| formula | method | absorptive part of the interband relative permittivity at 3 eV | absorptive part of the interband relative permittivity at 5 eV |
|---|---|---|---|
| CsCl-type NdMg | DFT (r2SCAN) | 9.5 | 6.3 |